* an extra He atom in amorphous Ta36Si14N50, in one cell, at the highest saddle of the easiest endless path, with nearby atoms Ta 1.84, Si 2.06, N 2.17 Å away: r2SCAN meta-GGA (remark: a learned potential made the glass; no mode is imaginary here, as the unstable one also moves the host) vibrational frequency of He in the fixed host (lowest of three modes) 293 cm⁻¹, vibrational frequency of He in the fixed host (middle of three modes) 482 cm⁻¹, vibrational frequency of He in the fixed host (highest of three modes) 1031 cm⁻¹
* the reaction SiCl4* → SiCl3* + Cl* on Si-terminated MnP-type RhSi(011) (axes b < a < c) precovered with 3.8 PF3 per nm², 1.58 nm² cell: harmonic transition-state theory on r²SCAN+rVV10//rev-vdW-DF2 (remark: the same calculation in rev-vdW-DF2 missed its lab check on clean surfaces' barriers; may be too fast, as any rise to the separated fragments isn't counted) log10 of the forward rate constant in s⁻¹ (200 °C) -2.8, log10 of the forward rate constant in s⁻¹ (300 °C) -0.2, log10 of the forward rate constant in s⁻¹ (400 °C) 1.6, log10 of the reaction probability per collision from the gas (300 °C, if the layer doesn't block it) -12.0
* HCOOH* → CHOH* + O* on Mo(321) precovered with 7.2 Cl/nm², in-plane cell area 1.11 nm²: optB88-vdW//rev-vdW-DF2 (remark: the same calculation in rev-vdW-DF2 missed its lab check on clean surfaces' barriers; the layer rearranges into a higher form than its reference, and a lower one may exist; any barrier to entering the layer is left out) energy of the transition state relative to the gas-phase reactant -0.70 eV
* bare (010) β-Ga2O3, C atom (bonded to H and 2 C; one of 4 alike) of intact adsorbed HfCp(NMe2)3, adsorption density 0.73 nm⁻²: HSE06 ΔSCF on r²SCAN+rVV10 geometries (remark: not checked against measurements; the surface is metastable, as it has a lower form; partly dissociated, with a bond stretched by over 18%; a bond of the surface opens) core-level C 1s binding-energy shift (relative to C bonded to H, 2 C and Hf in gaseous HfCp(NMe2)3) -0.68 eV
* polar orthorhombic (Pca21) HfO2 with Mg on 6.25% of the cation sites and W on 6.25% of the cation sites, stress-free, one quasi-random Hf28Mg2W2O64 cell, uniform polarization reversal with oxygen crossing the cation planes, through Pbcm: r2SCAN meta-GGA (remark: the same calculation in r2SCAN+rVV10 missed its lab check; real films switch at far lower fields) intrinsic coercive field from the path's steepest slope (forward) 18.2 MV/cm, intrinsic coercive field from the path's steepest slope (backward) 17.2 MV/cm
* aqueous cleavage of the Ga-O bond of Ga(OH)2(H2O)-OSn(OH)3 (a cluster model of an oxide of In, Ga, Zn or Sn, such as IGZO or ITO) by HF2⁻, 3 additional explicit water molecules, 1 M etchant, pathway in which the metal first binds the incoming group: B3LYP-D4/C-PCM (remark: this method missed its lab check; the metal has fewer neighbors than in many solids, so may react far more easily than its film; the metal may hold too few waters; ωB97M-V's barriers on metals are below measured ones; forms with a further bridge, which can be much lower, were left out) Gibbs energy rise at 25 °C (between the two points that set ωB97M-V's barrier) 31.1 kJ/mol
* monoclinic HfO2(-111), bare before 0.8 nm⁻² of HF was added, recoil ejection of F from the surface, outward normal impulse on the fluorine atom, bound to the surface via 2 hafnium neighbors and recessed 0.81 Å from the highest atom, recoil energy 8.47 eV, one trajectory in a 1.31 nm² cell at 0 K: r²SCAN molecular dynamics (remark: the fragment may still share charge with the slab where its flight was stopped) kinetic energy of the F along the normal (at 54.76 fs) 2.19 eV
* zircon-type ZrSiO4, Y-for-Zr substitution (Y_Zr), spin magnetic moments of 2 and 1 μB in charge states +1 and 0, respectively: DD-r²SCAN transition level above valence band (+1/0) 0.72 eV, transition level below conduction band (+1/0) 6.96 eV
* orthorhombic Sb2Se3, N-for-Se substitution (N_Se), Wyckoff 4c, CN = 3 (Sb), d_avg = 2.87 Å: HSE06 hybrid DFT distance from the N atom to its nearest neighbour, Se (charge +4) 1.72 Å, displacement of the N atom from the lattice site (charge +4) 1.92 Å, distance from the N atom to its nearest neighbour, Se (charge +2) 1.82 Å, displacement of the N atom from the lattice site (charge +2) 0.54 Å, distance from the N atom to its nearest neighbour, Sb (charge +1) 2.05 Å, displacement of the N atom from the lattice site (charge +1) 1.03 Å
* amorphous GaZnO_x (Ga/Zn = 5/1), O atom (bonded to 4 Ga; 3.73 Å from the defect) at interstitial H (charge -1; as H on metal; nearest metals Ga at 1.7 Å, Zn at 1.7 Å, Ga at 3.0 Å, Ga at 3.1 Å and Ga at 3.2 Å): HSE06 on r²SCAN geometries (remark: such values missed their lab check; a learned potential made the glass; usually not the lowest form at this charge; includes a lasting rearrangement of the glass) quadrupole coupling C_Q of ¹⁷O -2.22 MHz
* the reaction NiCp(NO)* → Ni(cyclo[CCHCHCHCH])(NO)* + H* on Ni/Si-terminated NiSi(111) precovered with 7.8 Ni per nm², 1.16 nm² cell: optB88-vdW//rev-vdW-DF2 (remark: the same calculation in rev-vdW-DF2 missed its lab check on clean surfaces' barriers; it binds differently on the clean surface) energy of the transition state less that on the clean surface, both relative to the gas -1.28 eV
* CuAl2 (space group I4/mcm), single additional Al atom, occupying a Cu site after displacing its Cu atom: r²SCAN + defect scattering theory (remark: not checked against measurements; less reliable, as a host atom has left its site) residual resistivity in the dilute limit (averaged over directions) 5.47 μΩ cm per at.%, residual resistivity in the dilute limit (along a) 5.99 μΩ cm per at.%, residual resistivity in the dilute limit (along c) 4.43 μΩ cm per at.%
* P21/c monoclinic phase of HfO2 with Y dopants on 6.25% of cation sites and Mo co-dopants on 3.12%, 0 GPa, Hf29Y2MoO64 quasirandom supercell, single configuration: GGA-PBEsol (remark: not checked against measurements) mean optical permittivity 5.08
* beta-Si3N4, Rh at an interstitial site (Rh_i), charge +2, spin 1/2, about Ci symmetry, nucleus: Si with 4 N at 1.70 to 1.78 Å, 2.81 Å from the atom with the most spin, mean of 2 alike: r²SCAN on HSE06 geometries (remark: the isotropic part lacks core polarization) isotropic ²⁹Si hyperfine coupling a -0.58 MHz, axial ²⁹Si hyperfine coupling b (A∥ = a + 2b) -0.72 MHz
* Ge(100)-(2×1), with one H on each dimer atom, etch step (*Ge)GeBr3 → *GeBr + GeBr2(g) (GeBr2 leaving; once the site has reacted with 2 HBr), 1.28 nm² cell: HSE06-D3(BJ)//r²SCAN+rVV10 (remark: its k-points omit Γ, so the gap may be too wide; may include the relief of strain in an etched pit) computed gap of the thin slab with its surface states (after the step, with any gaseous product gone) 1.86 eV, highest occupied level of the slab (after the step, with any gaseous product gone, relative to vacuum) -5.33 eV, lowest unoccupied level of the slab (after the step, with any gaseous product gone, relative to vacuum) -3.47 eV
* CoCl2(10-14) with one added CoCl2 unit, reaction Co(HCOO)* + Cl* → CoCl(HCOO)(g) at the added Co atom (originally bonded to 4 Cl), 1.49 nm² cell: HSE06-D3(BJ)//r²SCAN+rVV10 (remark: not checked against measurements) desorption energy of the etch product 1.75 eV
* Ru (space group P63/mmc), (0001) cleavage through a layer of substitutional Hf on Ru sites, 3.95 Hf atoms/nm² (1 per 4 primitive surface cells), charge-neutral supercell, cleaved between atomic layers 2.13 Å apart: PBEsol on rescaled r²SCAN geometries (remark: the same calculation in r2SCAN missed its lab check) change in the relaxed work of separation per Hf atom (its segregation energy from the crystal to the new surface, negative if it embrittles) -0.84 eV, relative change in the relaxed work of separation (from the pure crystal's) -8.7 %
* 4H-SiC (space group P63mc), complex formed by a C interstitial and a C interstitial (C_i–C_i), spin magnetic moments of 0 and 1 μB in charge states +2 and +1, respectively: DD-r²SCAN (remark: from an extrapolated curve; such barriers missed their lab check, and real ones can be far lower) classical capture barrier from the configuration-coordinate curves (electron capture at charge +2) 2.25 eV
* the gas-phase dissociative ionization e⁻ + Co(CO)(NO)(py) → Co(CO)(NO) + pyridine⁺ + 2 e⁻, py: pyridine: B2GP-PLYP-D3(BJ)//ωB97X-D3(BJ) (remark: not checked against measurements) thermochemical threshold energy at 0 K 9.94 eV
* MgO (space group Fm-3m), F on O's site next to Li on Mg's site, in its lowest form at each charge: HSE06 hybrid DFT (remark: not checked against measurements) relaxation volume (charge 0) 0.2 Å³, slope of the formation energy with tensile biaxial strain in the (001) plane (charge 0, minimum over orientations) -12 meV/%, slope of the formation energy with tensile biaxial strain in the (001) plane (charge 0, maximum over orientations) 1 meV/%, slope of the formation energy with tensile strain under uniaxial stress along [110] (charge 0, minimum over orientations) -6 meV/%, slope of the formation energy with tensile strain under uniaxial stress along [110] (charge 0, maximum over orientations) 1 meV/%
* amorphous Ga-Zn oxide (Ga:Zn = 1:1), Zn atom (bonded to 4 O; 3.73 Å from the defect) at an O vacancy with one H 2.2 Å away (charge -1; as H on metal; the missing O was bonded to 2 Ga and 2 Zn; the metals nearest to the vacant site are Ga at 1.4 Å, Ga at 1.6 Å, Zn at 2.1 Å, Zn at 2.6 Å and Zn at 2.7 Å): HSE06 on r²SCAN geometries (remark: such values missed their lab check; a learned potential made the glass; metals trap two of the electrons) quadrupole coupling C_Q of ⁶⁷Zn -24.0 MHz
* amorphous In-Ga-Zn-O (In:Ga:Zn = 2:3:1), Ga atom (bonded to 5 O; 3.88 Å from the defect) at interstitial H (charge -1; as H on metal; nearest metals Ga at 1.7 Å, Zn at 1.7 Å, Ga at 2.5 Å, In at 3.5 Å and In at 3.6 Å): r2SCAN meta-GGA (remark: such values missed their lab check; a learned potential made the glass; usually not the lowest form at this charge; includes a lasting rearrangement of the glass) quadrupole coupling C_Q of ⁷¹Ga 23.9 MHz, field-gradient asymmetry η 0.53
* Si2Cl6 adsorbed on Co/Si-terminated CoSi(100) precovered with 6.8 Cl per nm², 1.17 nm² cell: rev-vdW-DF2 net Bader charge on the adsorbate 0.01 e, work function change on adsorption -0.07 eV, highest harmonic wavenumber of the adsorbate 591 cm-1
* α-quartz SiO2 (space group P3221), Zr on Si's site next to Zr on Si's site, net spin 0 μB at charge 0 and 1 μB at charge -1, in a metastable form at charge -1: r²SCAN + one-dimensional multiphonon theory with HSE06 coupling (remark: the same atoms are lower as another defect; the pair isn't bound at some charges; one vibration describes it poorly; such values missed their lab check badly, and real capture can be far faster) direct multiphonon capture cross-section at 300 K (electron capture at charge 0) 2.6e-19 cm²
* C diffusion along the coincidence interface of Cu(111) with Si-terminated 3C-SiC(111), matched at 13:9 surface cells, rotated by 13.9°, SiC strained by -1.4% and -1.4%: RPBE (remark: the same calculation in r2SCAN missed its lab check; an idealized interface) segregation energy from its most stable site in bulk Cu (negative if bound) -0.43 eV
* C on Ga's site with added H near the interface of Al2O3 on GaN(0001), distance from interface 1 5.9 Å, within GaN, (0001) Ga-face in contact with Al2O3: HISS (remark: one site in one model; not checked against measurements) binding energy (positive if bound) relative to a free H atom (charge 0 before and after) 3.60 eV, binding energy (positive if bound) relative to a free H atom (Fermi level at the CBM of GaN) 3.60 eV
* amorphous InGaO_x (In/Ga = 1/1), O atom (bonded to 2 In and 2 Ga; to 2 In and 1 Ga without the defect; 3.44 Å from the defect) at an O vacancy with one H 3.3 Å away (charge -1; as H on metal; the missing O was bonded to 1 In and 2 Ga; the metals nearest to the vacant site are In at 1.5 Å, Ga at 1.7 Å, Ga at 2.7 Å, Ga at 3.5 Å and In at 3.7 Å): LAK on r²SCAN geometries (remark: such values missed their lab check; a learned potential made the glass; metals trap two of the electrons, and in HSE06 such forms are almost never as stable as charge +1) quadrupole coupling C_Q of ¹⁷O -2.13 MHz
* a 6-layer stack of WS2 in AbA CaC AbA BcB CaC AbA stacking, sites lettered from the bottom, anions in capitals: optB86b-vdW (remark: not checked against measurements) mean electrostatic potential at layer 2's atoms minus layer 1's (from the bottom) 63.9 mV, mean electrostatic potential at layer 3's atoms minus layer 2's (from the bottom) -57.1 mV, mean electrostatic potential at layer 4's atoms minus layer 3's (from the bottom) -57.7 mV, mean electrostatic potential at layer 5's atoms minus layer 4's (from the bottom) -57.8 mV, mean electrostatic potential at layer 6's atoms minus layer 5's (from the bottom) -64.4 mV
* clean C54-TiSi2(001), surface Ti atom (bonded to 8 Si, and to C of the adsorbate; 0.1 Å below the adsorbate-free surface's top heavy atom; one of 2 alike) beside reacted CF2 (split into CF (on Si and Ti) and F (on Ti)), adsorption density 0.64 nm⁻²: RPBE ΔSCF on r²SCAN+rVV10 geometries (remark: its lab check passed, but had no case like this; the thin slab distorts; the surface is metastable, as it has a lower form; its calibration, in a metal, may not carry over; other products may be lower) core-level Ti 2p3/2 binding energy (from the Fermi level, calibrated to one measured line) 453.79 eV
* ZrCl4 on the bare nickel (100) surface, adsorbed as the whole molecule, 1.04 per square nanometre: r²SCAN+rVV10 (remark: this method missed its lab check) adsorption energy (negative if bound) -3.41 eV
* ZrO2 in the polar orthorhombic Pca2_1 phase, pinned to the (011) surface mesh of the polar phase at -1% biaxial strain, own lowest-energy film orientation: DFT-LDA (remark: not checked against measurements) shortest edge of the pseudocubic cell 5.019 Å, middle edge of the pseudocubic cell 5.026 Å, longest edge of the pseudocubic cell 5.161 Å
* sapphire (Al2O3), complex formed by a C-for-Al substitution and a Zn-for-Al substitution (C_Al–Zn_Al), charge -1, spin 1/2, about C1 symmetry, nucleus: Al with 6 O at 1.75 to 2.06 Å, 3.1 Å from the atom with the most spin: PBEsol on HSE06 geometries (remark: the isotropic part lacks core polarization) isotropic ²⁷Al hyperfine coupling a 30.3 MHz, axial ²⁷Al hyperfine coupling b (A∥ = a + 2b) 2.10 MHz